Computed values

amorphous In-Ga oxide (In:Ga = 3:1), In atom (bonded to 6 O at 2.14 to 2.23 Å), defect-free, quenched sample 5 | HSE06 on r2SCAN geometries (remark: such values missed their lab check, which had only other elements; a learned potential made the glass; the sign means little, as η is near 1) | indium-115 quadrupolar coupling C_Q: -48 MHz
a-In$_{2}$O$_{3}$, In atom (bonded to 5 O and 1 H; to 6 O without the defect; 2.20 Å from the defect) at an O vacancy holding one H (charge +1; as H on metal; the missing O was bonded to 4 In; nearest metals In at 2.0 Å, In at 2.1 Å, In at 2.2 Å, In at 2.9 Å and In at 3.5 Å) | LAK on r2SCAN geometries (remark: such values missed their lab check, which had only other elements; a learned potential made the glass) | indium-115 quadrupolar coupling C_Q: -214 MHz
a-InGaZnO (In:Ga:Zn = 3:2:1), In atom (bonded to 5 O; to 6 O without the defect; 3.71 Å from the defect) at an O vacancy holding one H (charge -1; as H on metal; the missing O was bonded to 2 In and 1 Ga; nearest metals In at 1.9 Å, In at 2.1 Å, Ga at 2.4 Å, Ga at 3.3 Å and Ga at 3.4 Å) | HSE06 on r2SCAN geometries (remark: such values missed their lab check, which had only other elements; a learned potential made the glass; it may ionize in a larger cell; metals trap two of the electrons, and in HSE06 such forms are almost never as stable as charge +1) | indium-115 quadrupolar coupling C_Q: 231 MHz
amorphous In-Zn oxide (In:Zn = 2:1), In atom (bonded to 6 O; 3.71 Å from the defect) at interstitial H (charge -1; as a hydroxyl; nearest metals In at 2.2 Å, In at 2.5 Å, Zn at 2.5 Å, In at 2.9 Å and Zn at 3.2 Å) | LAK on r2SCAN geometries (remark: such values missed their lab check, which had only other elements; a learned potential made the glass; it may ionize in a larger cell; metals trap two of the electrons, and in HSE06 such forms are almost never as stable as charge +1) | indium-115 quadrupolar coupling C_Q: 67 MHz
a-InGaZnO (In:Ga:Zn = 1:1:2), In atom (bonded to 5 O; 2.66 Å from the defect) at interstitial H (charge +1; as a hydroxyl; nearest metals Zn at 2.5 Å, Zn at 2.5 Å, In at 2.7 Å, In at 2.7 Å and In at 2.7 Å) | HSE06 on r2SCAN geometries (remark: such values missed their lab check, which had only other elements; a learned potential made the glass; includes a lasting rearrangement of the glass) | indium-115 quadrupolar coupling C_Q: -268 MHz
a-In-Ga-O (cation ratio In:Ga = 2:1), In atom (bonded to 6 O at 2.07 to 2.37 Å), pristine structure from quench run 8 | r²SCAN (remark: such values missed their lab check, which had only other elements; a learned potential made the glass) | indium-115 quadrupolar coupling C_Q: -199 MHz | asymmetry parameter of the nuclear quadrupole interaction: 0.29
amorphous In-Ga-Zn oxide (In:Ga:Zn = 2:1:3), In atom (bonded to 6 O at 2.09 to 2.36 Å), defect-free, quenched sample 5 | r²SCAN (remark: such values missed their lab check, which had only other elements; a learned potential made the glass) | indium-115 quadrupolar coupling C_Q: -207 MHz | asymmetry parameter of the nuclear quadrupole interaction: 0.11
a-In-Zn-O (cation ratio In:Zn = 5:1), In atom (bonded to 5 O at 2.05 to 2.19 Å), pristine structure from quench run 7 | HSE06 on r2SCAN geometries (remark: such values missed their lab check, which had only other elements; a learned potential made the glass; the sign means little, as η is near 1) | indium-115 quadrupolar coupling C_Q: 174 MHz
amorphous In-Ga-Zn oxide (In:Ga:Zn = 5:1:3), In atom (bonded to 5 O; to 6 O without the defect; 2.87 Å from the defect) at interstitial H (charge +1; as a hydroxyl; nearest metals Ga at 2.3 Å, In at 2.5 Å, Ga at 2.8 Å, In at 2.9 Å and Zn at 3.0 Å) | LAK on r2SCAN geometries (remark: such values missed their lab check, which had only other elements; a learned potential made the glass; includes a lasting rearrangement of the glass) | indium-115 quadrupolar coupling C_Q: 237 MHz
a-InGaZnO (In:Ga:Zn = 4:1:1), In atom (bonded to 5 O; 3.63 Å from the defect) at an O vacancy with one H 4.1 Å away (charge -1; as H on metal; the missing O was bonded to 3 In and 1 Ga; the metals nearest to the vacant site are In at 1.6 Å, In at 1.7 Å, In at 2.5 Å, In at 3.3 Å and In at 3.4 Å) | LAK on r2SCAN geometries (remark: such values missed their lab check, which had only other elements; a learned potential made the glass; it may ionize in a larger cell; metals trap two of the electrons, and in HSE06 such forms are almost never as stable as charge +1) | indium-115 quadrupolar coupling C_Q: -178 MHz
a-InGaZnO (In:Ga:Zn = 3:1:1), In atom (bonded to 4 O at 1.99 to 2.10 Å), pristine structure from quench run 6 | HSE06 on r2SCAN geometries (remark: such values missed their lab check, which had only other elements; a learned potential made the glass) | indium-115 quadrupolar coupling C_Q: -291 MHz
a-InGaZnO (In:Ga:Zn = 2:1:2), In atom (bonded to 5 O; to 6 O without the defect; 2.45 Å from the defect) at an O vacancy (charge 0; the missing O was bonded to 2 In and 2 Ga; nearest metals In at 1.9 Å, Ga at 2.1 Å, Ga at 2.2 Å, In at 2.4 Å and Zn at 2.9 Å) | HSE06 on r2SCAN geometries (remark: such values missed their lab check, which had only other elements; a learned potential made the glass; it may ionize in a larger cell) | indium-115 quadrupolar coupling C_Q: 249 MHz
a-InGaZnO (In:Ga:Zn = 5:1:6), In atom (bonded to 5 O at 2.06 to 2.19 Å), pristine structure from quench run 5 | HSE06 on r2SCAN geometries (remark: such values missed their lab check, which had only other elements; a learned potential made the glass) | indium-115 quadrupolar coupling C_Q: 297 MHz
a-In-Ga-O (cation ratio In:Ga = 1:5), In atom (bonded to 6 O at 2.12 to 2.57 Å), pristine structure from quench run 7 | r²SCAN (remark: such values missed their lab check, which had only other elements; a learned potential made the glass) | indium-115 quadrupolar coupling C_Q: 225 MHz | asymmetry parameter of the nuclear quadrupole interaction: 0.27
a-In-Ga-O (cation ratio In:Ga = 1:1), In atom (with a share of the trapped electrons; neighbours O at 2.04, 2.17, 2.22 and 2.44 Å; nearest metal Ga at 2.79 Å; 1.78 Å from the defect) at an O vacancy with one H 4.3 Å away (charge -1; as H on metal; the missing O was bonded to 1 In and 2 Ga; the metals nearest to the vacant site are Ga at 1.6 Å, Ga at 1.7 Å, In at 1.8 Å, Ga at 2.7 Å and Ga at 4.2 Å) | r²SCAN (remark: such values missed their lab check, which had only other elements; a learned potential made the glass; metals trap two of the electrons, and in HSE06 such forms are almost never as stable as charge +1) | indium-115 quadrupolar coupling C_Q: 230 MHz | asymmetry parameter of the nuclear quadrupole interaction: 0.56
a-In-Ga-O (cation ratio In:Ga = 1:2), In atom (bonded to 6 O at 2.09 to 2.62 Å), pristine structure from quench run 3 | r²SCAN (remark: such values missed their lab check, which had only other elements; a learned potential made the glass) | indium-115 quadrupolar coupling C_Q: 272 MHz | asymmetry parameter of the nuclear quadrupole interaction: 0.70
amorphous In-Ga-Zn oxide (In:Ga:Zn = 10:1:1), In atom (bonded to 6 O at 2.07 to 2.46 Å) (the lower in coupling of 2 such), defect-free, quenched sample 7 | HSE06 on r2SCAN geometries (remark: such values missed their lab check, which had only other elements; a learned potential made the glass) | indium-115 quadrupolar coupling C_Q: -308 MHz
a-In-Zn-O (cation ratio In:Zn = 1:2), In atom (bonded to 6 O at 2.11 to 2.40 Å), pristine structure from quench run 4 | HSE06 on r2SCAN geometries (remark: such values missed their lab check, which had only other elements; a learned potential made the glass) | indium-115 quadrupolar coupling C_Q: -200 MHz
a-InGaZnO (In:Ga:Zn = 2:3:1), In atom (bonded to 6 O at 2.11 to 2.29 Å), pristine structure from quench run 3 | HSE06 on r2SCAN geometries (remark: such values missed their lab check, which had only other elements; a learned potential made the glass) | indium-115 quadrupolar coupling C_Q: -166 MHz
amorphous In-Ga-Zn oxide (In:Ga:Zn = 2:1:1), In atom (bonded to 6 O; 3.72 Å from the defect) at an O vacancy with one H 2.1 Å away (charge -1; as H on metal; the missing O was bonded to 2 In and 1 Ga; the metals nearest to the vacant site are Ga at 1.5 Å, In at 1.7 Å, In at 2.3 Å, Ga at 3.8 Å and In at 3.9 Å) | LAK on r2SCAN geometries (remark: such values missed their lab check, which had only other elements; a learned potential made the glass; metals trap two of the electrons, and in HSE06 such forms are almost never as stable as charge +1) | indium-115 quadrupolar coupling C_Q: 232 MHz